First-principles data

CuZn$_2$GaTe$_4$ [I$\bar{4}$2m], pair: Cu Zn | a learned potential | minimum energy cost of exchanging two atoms (MLIP): 0.25 eV | E(lowest other small-cell ordering) − E(this ordering) by MLIP: 2 meV atom⁻¹
Mn$_3$NiN [P4/mmm], pair: Mn Ni | a learned potential | minimum energy cost of exchanging two atoms (MLIP): 0.65 eV | E(lowest other small-cell ordering) − E(this ordering) by MLIP: 38 meV atom⁻¹